1. gaseous Si(iBu)F3, name: trifluoro(isobutyl)silane: G0W0@ωB97X-D3(BJ)//ωB97X-D3(BJ) ionisation energy of occupied level 1, counted from the highest, degenerate levels grouped 11.8 eV, ionisation energy of occupied level 2, counted from the highest, degenerate levels grouped 12.4 eV, ionisation energy of occupied level 3, counted from the highest, degenerate levels grouped 12.4 eV, ionisation energy of occupied level 4, counted from the highest, degenerate levels grouped 13.2 eV, ionisation energy of occupied level 5, counted from the highest, degenerate levels grouped 14.1 eV, ionisation energy of occupied level 6, counted from the highest, degenerate levels grouped 14.2 eV
2. gaseous GeH3(vinyl), name: vinylgermane: G0W0@ωB97X-D3(BJ)//ωB97X-D3(BJ) ionisation energy of occupied level 1, counted from the highest, degenerate levels grouped 10.4 eV, ionisation energy of occupied level 2, counted from the highest, degenerate levels grouped 11.3 eV, ionisation energy of occupied level 3, counted from the highest, degenerate levels grouped 12.4 eV, ionisation energy of occupied level 4, counted from the highest, degenerate levels grouped 14.3 eV, ionisation energy of occupied level 5, counted from the highest, degenerate levels grouped 15.8 eV, ionisation energy of occupied level 6, counted from the highest, degenerate levels grouped 18.1 eV
3. gaseous MnF3, name: manganese trifluoride: G0W0@ωB97X-D3(BJ)//ωB97X-D3(BJ) (remark: not checked against measurements) ionisation energy of occupied level 1, counted from the highest, degenerate levels grouped 12.8 eV, ionisation energy of occupied level 2, counted from the highest, degenerate levels grouped 13.5 eV, ionisation energy of occupied level 3, counted from the highest, degenerate levels grouped 13.9 eV, ionisation energy of occupied level 4, counted from the highest, degenerate levels grouped 14.1 eV, ionisation energy of occupied level 5, counted from the highest, degenerate levels grouped 14.7 eV, ionisation energy of occupied level 6, counted from the highest, degenerate levels grouped 15.2 eV
4. gaseous S(OH)(OEt), name: ethoxo(hydroxo)sulfur: G0W0@ωB97X-D3(BJ)//ωB97X-D3(BJ) ionisation energy of occupied level 1, counted from the highest, degenerate levels grouped 9.0 eV, ionisation energy of occupied level 2, counted from the highest, degenerate levels grouped 11.3 eV, ionisation energy of occupied level 3, counted from the highest, degenerate levels grouped 11.9 eV, ionisation energy of occupied level 4, counted from the highest, degenerate levels grouped 13.2 eV, ionisation energy of occupied level 5, counted from the highest, degenerate levels grouped 13.4 eV, ionisation energy of occupied level 6, counted from the highest, degenerate levels grouped 14.2 eV
5. gaseous As2, name: diarsenic: G0W0@ωB97X-D3(BJ)//ωB97X-D3(BJ) ionisation energy of occupied level 1, counted from the highest, degenerate levels grouped 9.6 eV, ionisation energy of occupied level 2, counted from the highest, degenerate levels grouped 10.1 eV, ionisation energy of occupied level 3, counted from the highest, degenerate levels grouped 15.6 eV
6. gaseous TeF4, name: tellurium tetrafluoride: G0W0@ωB97X-D3(BJ)//ωB97X-D3(BJ) ionisation energy of occupied level 1, counted from the highest, degenerate levels grouped 12.9 eV
7. gaseous NbF3Cl2, name: dichlorotrifluoroniobium: G0W0@ωB97X-D3(BJ)//ωB97X-D3(BJ) (remark: not checked against measurements) ionisation energy of occupied level 1, counted from the highest, degenerate levels grouped 12.8 eV, ionisation energy of occupied level 2, counted from the highest, degenerate levels grouped 12.9 eV, ionisation energy of occupied level 3, counted from the highest, degenerate levels grouped 12.9 eV, ionisation energy of occupied level 4, counted from the highest, degenerate levels grouped 13.4 eV, ionisation energy of occupied level 5, counted from the highest, degenerate levels grouped 14.1 eV, ionisation energy of occupied level 6, counted from the highest, degenerate levels grouped 14.7 eV
8. gaseous AlH2(OMe), name: dihydrido(methoxo)aluminium: G0W0@ωB97X-D3(BJ)//ωB97X-D3(BJ) ionisation energy of occupied level 1, counted from the highest, degenerate levels grouped 11.0 eV
9. gaseous Rh(NMe2)2, name: bis(dimethylamido)rhodium: G0W0@ωB97X-D3(BJ)//ωB97X-D3(BJ) (remark: not checked against measurements) ionisation energy of occupied level 1, counted from the highest, degenerate levels grouped 7.2 eV, ionisation energy of occupied level 2, counted from the highest, degenerate levels grouped 7.3 eV, ionisation energy of occupied level 3, counted from the highest, degenerate levels grouped 7.7 eV, ionisation energy of occupied level 4, counted from the highest, degenerate levels grouped 7.7 eV, ionisation energy of occupied level 5, counted from the highest, degenerate levels grouped 8.2 eV, ionisation energy of occupied level 6, counted from the highest, degenerate levels grouped 8.3 eV
10. gaseous HfF2Cl2, name: dichlorodifluorohafnium: G0W0@ωB97X-D3(BJ)//ωB97X-D3(BJ) (remark: not checked against measurements) ionisation energy of occupied level 1, counted from the highest, degenerate levels grouped 12.4 eV, ionisation energy of occupied level 2, counted from the highest, degenerate levels grouped 12.8 eV, ionisation energy of occupied level 3, counted from the highest, degenerate levels grouped 13.1 eV, ionisation energy of occupied level 4, counted from the highest, degenerate levels grouped 13.6 eV, ionisation energy of occupied level 5, counted from the highest, degenerate levels grouped 14.1 eV, ionisation energy of occupied level 6, counted from the highest, degenerate levels grouped 15.4 eV
11. gaseous MoO(OMe)2, name: dimethoxooxomolybdenum: G0W0@ωB97X-D3(BJ)//ωB97X-D3(BJ) (remark: not checked against measurements; a ground state's spin is unsure) ionisation energy of occupied level 1, counted from the highest, degenerate levels grouped 7.3 eV, ionisation energy of occupied level 2, counted from the highest, degenerate levels grouped 11.1 eV, ionisation energy of occupied level 3, counted from the highest, degenerate levels grouped 12.0 eV, ionisation energy of occupied level 4, counted from the highest, degenerate levels grouped 12.6 eV, ionisation energy of occupied level 5, counted from the highest, degenerate levels grouped 13.3 eV, ionisation energy of occupied level 6, counted from the highest, degenerate levels grouped 16.0 eV
12. gaseous AcOMe, name: methyl acetate: G0W0@ωB97X-D3(BJ)//ωB97X-D3(BJ) ionisation energy of occupied level 1, counted from the highest, degenerate levels grouped 10.8 eV, ionisation energy of occupied level 2, counted from the highest, degenerate levels grouped 11.5 eV, ionisation energy of occupied level 3, counted from the highest, degenerate levels grouped 13.2 eV, ionisation energy of occupied level 4, counted from the highest, degenerate levels grouped 13.5 eV, ionisation energy of occupied level 5, counted from the highest, degenerate levels grouped 14.4 eV, ionisation energy of occupied level 6, counted from the highest, degenerate levels grouped 15.0 eV
13. gaseous MoO2Cl2(OMe2), name: dichloro(dimethyl ether)dioxomolybdenum: G0W0@ωB97X-D3(BJ)//ωB97X-D3(BJ) (remark: not checked against measurements) ionisation energy of occupied level 1, counted from the highest, degenerate levels grouped 11.3 eV, ionisation energy of occupied level 2, counted from the highest, degenerate levels grouped 11.6 eV, ionisation energy of occupied level 3, counted from the highest, degenerate levels grouped 11.6 eV, ionisation energy of occupied level 4, counted from the highest, degenerate levels grouped 11.8 eV, ionisation energy of occupied level 5, counted from the highest, degenerate levels grouped 12.0 eV, ionisation energy of occupied level 6, counted from the highest, degenerate levels grouped 12.6 eV
14. gaseous Ti(CH2SiMe3)Cl3, name: trichloro(trimethylsilylmethyl)titanium: G0W0@ωB97X-D3(BJ)//ωB97X-D3(BJ) (remark: not checked against measurements) ionisation energy of occupied level 1, counted from the highest, degenerate levels grouped 10.3 eV, ionisation energy of occupied level 2, counted from the highest, degenerate levels grouped 11.1 eV, ionisation energy of occupied level 3, counted from the highest, degenerate levels grouped 11.5 eV, ionisation energy of occupied level 4, counted from the highest, degenerate levels grouped 11.7 eV, ionisation energy of occupied level 5, counted from the highest, degenerate levels grouped 11.9 eV, ionisation energy of occupied level 6, counted from the highest, degenerate levels grouped 12.1 eV
15. gaseous SnMe(OH), name: hydroxo(methyl)tin: G0W0@ωB97X-D3(BJ)//ωB97X-D3(BJ) ionisation energy of occupied level 1, counted from the highest, degenerate levels grouped 8.6 eV
16. gaseous MoOS, name: oxosulfidomolybdenum: G0W0@ωB97X-D3(BJ)//ωB97X-D3(BJ) (remark: not checked against measurements) ionisation energy of occupied level 1, counted from the highest, degenerate levels grouped 8.4 eV, ionisation energy of occupied level 2, counted from the highest, degenerate levels grouped 8.9 eV, ionisation energy of occupied level 3, counted from the highest, degenerate levels grouped 9.6 eV, ionisation energy of occupied level 4, counted from the highest, degenerate levels grouped 9.9 eV, ionisation energy of occupied level 5, counted from the highest, degenerate levels grouped 10.7 eV, ionisation energy of occupied level 6, counted from the highest, degenerate levels grouped 10.8 eV
17. gaseous TaH, name: tantalum monohydride: G0W0@ωB97X-D3(BJ)//ωB97X-D3(BJ) (remark: not checked against measurements; a ground state's spin is unsure) ionisation energy of occupied level 1, counted from the highest, degenerate levels grouped 6.8 eV, ionisation energy of occupied level 2, counted from the highest, degenerate levels grouped 7.8 eV, ionisation energy of occupied level 3, counted from the highest, degenerate levels grouped 7.8 eV, ionisation energy of occupied level 4, counted from the highest, degenerate levels grouped 11.3 eV, ionisation energy of occupied level 5, counted from the highest, degenerate levels grouped 11.5 eV
18. gaseous Pt(cod), name: (1,5-cyclooctadiene)platinum: G0W0@ωB97X-D3(BJ)//ωB97X-D3(BJ) (remark: not checked against measurements) ionisation energy of occupied level 1, counted from the highest, degenerate levels grouped 7.6 eV, ionisation energy of occupied level 2, counted from the highest, degenerate levels grouped 7.9 eV, ionisation energy of occupied level 3, counted from the highest, degenerate levels grouped 8.1 eV, ionisation energy of occupied level 4, counted from the highest, degenerate levels grouped 8.3 eV, ionisation energy of occupied level 5, counted from the highest, degenerate levels grouped 9.1 eV, ionisation energy of occupied level 6, counted from the highest, degenerate levels grouped 9.4 eV
19. gaseous WCl5(OSiMe3), name: pentachloro(trimethylsiloxo)tungsten: G0W0@ωB97X-D3(BJ)//ωB97X-D3(BJ) (remark: not checked against measurements) ionisation energy of occupied level 1, counted from the highest, degenerate levels grouped 10.7 eV, ionisation energy of occupied level 2, counted from the highest, degenerate levels grouped 11.3 eV, ionisation energy of occupied level 3, counted from the highest, degenerate levels grouped 11.5 eV, ionisation energy of occupied level 4, counted from the highest, degenerate levels grouped 11.5 eV, ionisation energy of occupied level 5, counted from the highest, degenerate levels grouped 12.2 eV, ionisation energy of occupied level 6, counted from the highest, degenerate levels grouped 13.2 eV
20. gaseous CH2SiMe3, name: trimethylsilylmethyl radical: G0W0@ωB97X-D3(BJ)//ωB97X-D3(BJ) (remark: not checked against measurements) ionisation energy of occupied level 1, counted from the highest, degenerate levels grouped 9.0 eV, ionisation energy of occupied level 2, counted from the highest, degenerate levels grouped 10.9 eV, ionisation energy of occupied level 3, counted from the highest, degenerate levels grouped 11.2 eV, ionisation energy of occupied level 4, counted from the highest, degenerate levels grouped 11.6 eV, ionisation energy of occupied level 5, counted from the highest, degenerate levels grouped 13.6 eV, ionisation energy of occupied level 6, counted from the highest, degenerate levels grouped 13.8 eV
21. gaseous InMe2(OPh), name: dimethyl(phenoxo)indium: G0W0@ωB97X-D3(BJ)//ωB97X-D3(BJ) ionisation energy of occupied level 1, counted from the highest, degenerate levels grouped 7.8 eV
22. gaseous GeH3Cl, name: chlorogermane: G0W0@ωB97X-D3(BJ)//ωB97X-D3(BJ) ionisation energy of occupied level 1, counted from the highest, degenerate levels grouped 11.6 eV, ionisation energy of occupied level 2, counted from the highest, degenerate levels grouped 13.3 eV, ionisation energy of occupied level 3, counted from the highest, degenerate levels grouped 13.5 eV, ionisation energy of occupied level 4, counted from the highest, degenerate levels grouped 19.1 eV
23. gaseous Sb(NMe2)3, name: tris(dimethylamido)antimony: G0W0@ωB97X-D3(BJ)//ωB97X-D3(BJ) ionisation energy of occupied level 1, counted from the highest, degenerate levels grouped 7.8 eV
24. gaseous Ta(NtBu)H2, name: (tert-butylimido)dihydridotantalum: G0W0@ωB97X-D3(BJ)//ωB97X-D3(BJ) (remark: not checked against measurements) ionisation energy of occupied level 1, counted from the highest, degenerate levels grouped 7.4 eV, ionisation energy of occupied level 2, counted from the highest, degenerate levels grouped 9.5 eV, ionisation energy of occupied level 3, counted from the highest, degenerate levels grouped 9.6 eV, ionisation energy of occupied level 4, counted from the highest, degenerate levels grouped 10.6 eV, ionisation energy of occupied level 5, counted from the highest, degenerate levels grouped 11.6 eV, ionisation energy of occupied level 6, counted from the highest, degenerate levels grouped 12.2 eV
25. gaseous InMe2F, name: fluorodimethylindium: G0W0@ωB97X-D3(BJ)//ωB97X-D3(BJ) ionisation energy of occupied level 1, counted from the highest, degenerate levels grouped 10.1 eV
26. gaseous HfCl2(OMe), name: dichloro(methoxo)hafnium: G0W0@ωB97X-D3(BJ)//ωB97X-D3(BJ) (remark: not checked against measurements) ionisation energy of occupied level 1, counted from the highest, degenerate levels grouped 7.4 eV, ionisation energy of occupied level 2, counted from the highest, degenerate levels grouped 11.5 eV, ionisation energy of occupied level 3, counted from the highest, degenerate levels grouped 11.7 eV, ionisation energy of occupied level 4, counted from the highest, degenerate levels grouped 11.7 eV, ionisation energy of occupied level 5, counted from the highest, degenerate levels grouped 12.0 eV, ionisation energy of occupied level 6, counted from the highest, degenerate levels grouped 12.1 eV